- clean TiN(100), surface Ti atom (bonded to 5 N, and to F of the adsorbate; 0.1 Å above the adsorbate-free surface's top heavy atom; one of 2 alike) beside reacted F2 (split into 2 × F (on Ti)), coverage 0.86 per nm²: r2SCAN ΔSCF on r2SCAN+rVV10 geometries (remark: its lab check passed, but had no case like this; other products may be lower) Ti 2p3/2 chemical shift referenced to the substrate's own Ti 2p3/2 line 0.90 eV, Ti 2p3/2 BE shift from the substrate line (initial-state part only) 0.82 eV, Ti 2p3/2 final-state shift vs. the substrate line 0.08 eV
- pristine C54 TiSi2(001), surface Ti atom (bonded to H and 8 Si, and to C and Ru of the adsorbate; level with the adsorbate-free surface's top heavy atom; one of 2 alike) beside intact adsorbed RuCp2, coverage 0.64 per nm²: PBEsol ΔSCF on r2SCAN+rVV10 geometries (remark: its lab check passed, but had no case like this; the thin slab distorts; the surface is metastable, as it has a lower form; partly dissociated, with a bond stretched by over 18%) Ti 2p3/2 chemical shift referenced to the substrate's own Ti 2p3/2 line 0.50 eV